Calculated properties

According to r²SCAN, by a search for non-collinear orders, NaCuMn3Se4 (P-43m) has a total magnetization from a noncollinear calculation of 0.00 μB per formula unit. According to r²SCAN+rVV10, by a search for non-collinear orders, Zn₁₀Fe₃P₁₁S₃₆ (No. 1) has a total magnetization from a noncollinear calculation of 2.06 μB per formula unit.